DFT results

r²SCAN + T-matrix run on 4H-SiC in #186, substitutional Nb impurity at the C site, 4H polytype, quasi-cubic (k) C site, charge +2, 1 unpaired electron, Nb relaxed off the site (remark: not checked against measurements; the defect's scattering is probably a little low; a weak resonance can come from the cell's size; leaves out scattering by the defect's spin or reorientation) finished: resonance frequency for phonon scattering = 4.5 THz